Computed values

MgCuVO4 in No. 63, P substituting for O (P_O) (4-fold site), 1 in 16; PBEsol (remark: doubtful: the moment doesn't fit the electron count, so bands are partly filled on this k-mesh); total magnetic moment per cell 0.516 μ_B; highest spin moment of any atom 0.113 μ_B
Sr2OPo in No. 129, neutral O monovacancy (V_O), 32-atom cell; LAK (remark: doubtful); total magnetic moment per cell 0.217 μ_B; highest spin moment of any atom 0.008 μ_B